Simulation summary

Crystal  Symmetry  System  Method  Result
Ta2W3C2N3  P3m1, #156  -  PBEsol  lowest optical phonon at the zone centre (negative if imaginary) 82.88 cm⁻¹; resistivity from phonons at 300 K (in the basal plane) 29.15 μΩ cm; resistivity from phonons at 300 K (along c) 40.73 μΩ cm; electron-phonon coupling constant λ 0.360; electrons' mean free path at 300 K 9.205 nm
RbNaZnS2  C2/c, #15  [010]–[100] shear strain: +1.8%  r2SCAN  lowest optical phonon at the zone centre (negative if imaginary) 39.62 cm⁻¹; mean electronic relative permittivity 3.715; long-wavelength refractive index (mean over directions) 1.927
Ti4CuInC2  P-6m2  -  PET-OMAD-S (machine-learned potential)  lowest optical phonon at the zone centre (negative if imaginary) 68.92 cm⁻¹
InCu  P63/mmc  -  PBEsol  lowest optical phonon at the zone centre (negative if imaginary) 105.1 cm⁻¹